{"compound": "WReTe₄", "system": "two-dimensional (2D) nanosheet", "method": "r2SCAN meta-GGA", "DOS within ~0.2 eV of EF [states/eV per atom]": 0.314}
{"compound": "SnGeC₃", "space_group": "Cm, No. 8", "method": "vdW-DF-cx", "DOS within ~0.2 eV of EF [states/eV per atom]": 0.051}
{"compound": "RbCuAlN2", "space_group": "P-4m2", "system": "-0.5% biaxial strain in the (001) plane", "method": "DFT (PBE)", "DOS within ~0.2 eV of EF [states/eV per atom]": 0.493, "spin polarization near the Fermi level [%]": 27.91, "max. atomic spin moment ms [Bohr magnetons]": 0.292, "E_strained − E_unstrained [meV/atom]": 0.500}
{"compound": "PtPdSi", "space_group": "F4̄3m, No. 216", "system": "ε_[001] = +1.5%, uniaxial", "method": "DFT-LDA", "DOS within ~0.2 eV of EF [states/eV per atom]": 0.397, "mean carrier speed at the Fermi energy [10⁵ m/s]": 7.076, "E_strained − E_unstrained [meV/atom]": -1.889, "uniaxial stress (+ tensile, − compressive) [GPa]": -1.556}
{"compound": "Zr3InN4", "space_group": "Pm-3m", "method": "SCAN", "DOS within ~0.2 eV of EF [states/eV per atom]": 0.278}
{"compound": "Si₃CGe₂", "space_group": "Imm2, No. 44", "system": "ε_biax = +1.5% in the (001) plane", "method": "rSCAN", "DOS within ~0.2 eV of EF [states/eV per atom]": 0.067}
{"compound": "Au₅FBr₄", "space_group": "I4/mmm, No. 139", "method": "DFT (PBE)", "DOS within ~0.2 eV of EF [states/eV per atom]": 0.250}
{"compound": "CsCl-type SiRu", "system": "ε_biax = +0.8% in the (001) plane", "method": "AM05", "remark": "doubtful", "DOS within ~0.2 eV of EF [states/eV per atom]": 0.117}
{"compound": "Hg₂ZnN₂", "space_group": "I4/mmm, No. 139", "method": "r2SCAN meta-GGA", "DOS within ~0.2 eV of EF [states/eV per atom]": 0.229}
{"compound": "hcp Mg", "space_group": "P63/mmc", "method": "DFT (PBEsol)", "DOS within ~0.2 eV of EF [states/eV per atom]": 0.388, "mean carrier speed at the Fermi energy [10⁵ m/s]": 10.03, "Tm [K]": 935.5, "experiment": "melting point 648.8 °C, or 921.9 K"}
{"compound": "MnFe₂", "space_group": "P3̄m1, No. 164", "system": "ε_biax = -1.5% in the (101̄0) plane", "method": "revTPSS", "DOS within ~0.2 eV of EF [states/eV per atom]": 1.043, "mean carrier speed at the Fermi energy [10⁵ m/s]": 3.142, "spin polarization near the Fermi level [%]": 51.19, "max. atomic spin moment ms [Bohr magnetons]": 2.072}
{"compound": "In3NSb2", "space_group": "P3m1", "method": "DFT (PBEsol)", "DOS within ~0.2 eV of EF [states/eV per atom]": 0.282}